Calculated properties

We ran HISS on a Ga dangling bond (backed by two As and one O) with Si in place of the Ga near the interface of Al2O3 on Ga-terminated GaAs(001) (0.7 Å into GaAs from interface 1 (cation-terminated top (001) face of GaAs, in contact with Al₂O₃)) (remark: one site in one model; the defect moves or rebonds away from this site; the same calculation in HSE06 missed its lab check) and found that its thermodynamic charge transition level ε(+2/+1) referenced to the GaAs valence band maximum is 0.43 eV.
We ran r²SCAN on an interface-adjacent H interstitial at the coherent Al₀.₂₅Ga₀.₇₅As/GaAs(001) heterointerface (interface 1, 5.7 Å into the GaAs, charge-dependent bonding: 1 As + 1 Ga (q = +1), 1 Ga (q = -1)) (remark: one site in one model; its depth differs with its charge; the same calculation in HSE06 missed its lab check) and found that its thermodynamic charge transition level ε(+1/-1) referenced to the GaAs valence band maximum is 0.59 eV.
When a vacancy on the Ga site near the interface of HfO₂ and GaAs (110) (3.3 Å into GaAs from interface 2, lower (110) face of GaAs against HfO₂, site bonded to 4 As) is calculated with TASK (remark: one site in one model; the same calculation in HSE06 missed its lab check), the thermodynamic charge transition level ε(-2/-3) referenced to the GaAs valence band maximum is 0.57 eV.
When an As vacancy near the pseudomorphic In₀.₅Ga₀.₅P/GaAs(001) interface (2.1-Å depth into GaAs relative to interface 1, bonded to 4 Ga atoms) is calculated with HISS (remark: one site in one model; the same calculation in HSE06 missed its lab check), the thermodynamic charge transition level ε(+3/+1) referenced to the GaAs valence band maximum is 0.15 eV and the thermodynamic charge transition level ε(+1/-1) referenced to the GaAs valence band maximum is 1.01 eV.